When the manganese germanide Mn₃Ge (Pm3̄m, cubic) is calculated with revTPSS (remark: doubtful: it includes the strain energy of another functional's geometry), the structural energy difference relative to the P63/mmc form is 11.31 meV per atom.
When w-BN (P6₃mc, hexagonal) is calculated with LDA (VWN) (remark: doubtful: it includes the strain energy of another functional's geometry), the structural energy difference relative to the P63/mmc form is -45.70 meV per atom.
When BC8 Sn is calculated with DFT-PBEsol (remark: doubtful: it includes the strain energy of another functional's geometry), the structural energy difference relative to the P63/mmc form is 54.75 meV per atom.
We ran optB88-vdW on SrMg₂ intermetallic (Cmcm, orthorhombic) (remark: doubtful: it includes the strain energy of another functional's geometry) and found that its structural energy difference relative to the P63/mmc form is 77.92 meV per atom.
We ran DFT-PBE on the palladium antimonide PdSb (P6₃/mmc, hexagonal) (B4-type starting model) (remark: doubtful: it includes the strain energy of another functional's geometry) and found that its structural energy difference relative to the P63/mmc form is 270.7 meV per atom.
When ε-InSe is calculated with LDA (VWN) (remark: doubtful: it includes the strain energy of another functional's geometry), the structural energy difference relative to the P63/mmc form is -1.54 meV per atom.
We ran DFT (LDA) on BaCu intermetallic (Pm3̄m, cubic) (remark: doubtful: it includes the strain energy of another functional's geometry) and found that its structural energy difference relative to the P63/mmc form is 163.8 meV per atom.
We ran PBE+D3(BJ) on beta-CuBr (P6₃mc, hexagonal) and found that its structural energy difference relative to the P63/mmc form is -29.41 meV per atom.
When orthorhombic CuSe is calculated with SCAN (remark: doubtful: it includes the strain energy of another functional's geometry), the structural energy difference relative to the P63/mmc form is -5.43 meV per atom.
When WC-type NbN (P6̄m2, hexagonal) is calculated with PET-OMat-S (machine-learned potential), the structural energy difference relative to the P63/mmc form is -73.75 meV per atom.
When NiSb (Fm-3m) is calculated with DFT-r2SCAN (remark: doubtful: it includes the strain energy of another functional's geometry), the structural energy difference relative to the P63/mmc form is 304.6 meV per atom.
When PtSb (P63/mmc) (started as wurtzite) is calculated with LAK, the structural energy difference relative to the P63/mmc form is 86.89 meV per atom.